Within r2SCAN+rVV10, Cs3InSe3 (C2/m) is found to have an energy offset between the first and second valence bands of 0.00 eV. K2HfH6 (P-62m) was studied in DFT-r2SCAN, where its energy offset between the first and second valence bands equals 0.17 eV. Within r2SCAN+rVV10, CsBe2SbBr8 (R-3) is found to have an energy offset between the first and second valence bands of 0.04 eV. Within DFT-r2SCAN, Al2O3 (C2/c, No. 15) is found to have an energy offset between the first and second valence bands of 0.08 eV. K2TlSc3F12 (R-3m, No. 166) was studied in DFT-r2SCAN, where its energy offset between the first and second valence bands equals 1.48 eV. Within DFT-r2SCAN, Sb2(SO4)3 (P21/c) is found to have an energy offset between the first and second valence bands of 0.00 eV. Within DFT-r2SCAN, Ag2ZnO4 (I41/a, No. 88) is found to have an energy offset between the first and second valence bands of 0.19 eV. Within r2SCAN+rVV10, C18H12N2O4 (P-1) is found to have an energy offset between the first and second valence bands of 0.17 eV. Ba3Lu2O5Te (P4/mmm, No. 123) was studied in DFT-r2SCAN, where its energy offset between the first and second valence bands equals 0.00 eV. Within r2SCAN+rVV10, Rb2Tl3Br5 (C2/m, No. 12) is found to have an energy offset between the first and second valence bands of 0.02 eV. Rb2CaP4O12 (I-4, No. 82) was studied in DFT-r2SCAN, where its energy offset between the first and second valence bands equals 0.01 eV. KAg3S2 (Fd-3m, No. 227) was studied in DFT-r2SCAN, where its energy offset between the first and second valence bands equals 0.00 eV. Within r2SCAN+rVV10, Rb3Pb2PaS6 (C2/m, No. 12) is found to have an energy offset between the first and second valence bands of 0.55 eV. BeSe2O5 (P-1, No. 2) was studied in r2SCAN+rVV10, where its energy offset between the first and second valence bands equals 0.34 eV. Within r2SCAN+rVV10, Na3PmTb2Te6 (C2/m, No. 12) is found to have an energy offset between the first and second valence bands of 0.00 eV. SrErIO6 (P-31c) was studied in DFT-r2SCAN, where its energy offset between the first and second valence bands equals 0.00 eV. Within r2SCAN+rVV10, KLiInCl3 (P21/m, No. 11) is found to have an energy offset between the first and second valence bands of 0.19 eV. Within r2SCAN+rVV10, Ba6AsP3 (R3, No. 146) is found to have an energy offset between the first and second valence bands of 0.00 eV. Within DFT-r2SCAN, Rb3Tl3PbO8 (R-3m, No. 166) is found to have an energy offset between the first and second valence bands of 0.00 eV. C10H6N2S2 (C2/c) was studied in r2SCAN+rVV10, where its energy offset between the first and second valence bands equals 0.25 eV. Within DFT-r2SCAN, Ca2ZrO4 (Pbam) is found to have an energy offset between the first and second valence bands of 0.00 eV. Cs2K3CuSb2 (R-3m, No. 166) was studied in r2SCAN+rVV10, where its energy offset between the first and second valence bands equals 0.00 eV. Within r2SCAN+rVV10, VOCl3 (Pnma, No. 62) is found to have an energy offset between the first and second valence bands of 0.00 eV. Within r2SCAN+rVV10, BiPoCl (P3m1, No. 156) is found to have an energy offset between the first and second valence bands of 0.24 eV. HfO2 (C2/m, No. 12) was studied in DFT-r2SCAN, where its energy offset between the first and second valence bands equals 0.03 eV. Within DFT-r2SCAN, InSbO4 (I41md, No. 109) is found to have an energy offset between the first and second valence bands of 0.38 eV. KAuF4 (I4/mcm) was studied in DFT-r2SCAN, where its energy offset between the first and second valence bands equals 0.00 eV. NaCaDyF6 (P3, No. 143) was studied in DFT-r2SCAN, where its energy offset between the first and second valence bands equals 0.00 eV. Within DFT-r2SCAN, (H3O)2KAlF6 (Pa-3, No. 205) is found to have an energy offset between the first and second valence bands of 0.00 eV. La2Ti3O9 (C2/m, No. 12) was studied in DFT-r2SCAN, where its energy offset between the first and second valence bands equals 0.00 eV. C9H17NO2 (P-1, No. 2) was studied in r2SCAN+rVV10, where its energy offset between the first and second valence bands equals 0.07 eV. Within r2SCAN+rVV10, C14H10N6 (P-1, No. 2) is found to have an energy offset between the first and second valence bands of 0.14 eV.